When substitutional Be on the Si site in 3C-SiC [#216] (3C polytype, charge -1, spin 1/2, about C3v symmetry, nucleus: Si with 4 C at 1.86 to 1.90 Å, 4.87 Å from the atom with the most spin, mean of 3 alike) is calculated with DD-PBE0 on HSE06 geometries, the net unpaired spin inside the atomic Voronoi polyhedron is 0.008 electrons.
We ran PBEsol on HSE06 geometries on substitutional Be on the Ga site paired with substitutional F on the O site in β-Ga2O3 [#12] (charge +1, spin 1/2, on the Ga site with 4 O at a mean 1.84 Å and the O site with 3 Ga at a mean 1.91 Å, about C1 symmetry, nucleus: F with 1 Be at 1.71 Å, part of the defect, 2.63 Å from the atom with the most spin) and found that its net unpaired spin inside the atomic Voronoi polyhedron is 0.007 electrons.
When substitutional Lu on the Hf site paired with substitutional Si on the Hf site in monoclinic HfO2 (charge 0, spin 1/2, about C1 symmetry, nucleus: Hf with 7 O at 2.05 to 2.23 Å, 2.16 Å from the atom with the most spin) is calculated with r2SCAN on HSE06 geometries (remark: a lower, rearranged state exists), the net unpaired spin inside the atomic Voronoi polyhedron is -0.004 electrons.
When Mn on Ti's site in rutile TiO2 [P42/mnm] (charge -2, spin 5/2, about D2h symmetry, nucleus: Mn with 6 O at 2.07 to 2.11 Å, part of the defect and with the most spin) is calculated with DD-PBE0 on HSE06 geometries, the net unpaired spin inside the atomic Voronoi polyhedron is 4.416 electrons.